Computed values

Task: estimate the r2SCAN result for an O atom (bonded to 1 Ga and 3 Zn; 3.07 Å from the defect) at interstitial H (charge -1; as a hydroxyl; nearest metals Ga at 2.6 Å, Ga at 2.6 Å, Zn at 3.1 Å, Zn at 3.1 Å and Zn at 3.2 Å) in amorphous phase of InGaZnO4 (3 K/ps quench) (remark: such values missed their lab check; a learned potential made the glass; metals trap two of the electrons, and in HSE06 such forms are almost never as stable as charge +1; includes a lasting rearrangement of the glass).
Answer: ¹⁷O QCC (C_Q) -2.29 MHz and η (EFG) 0.47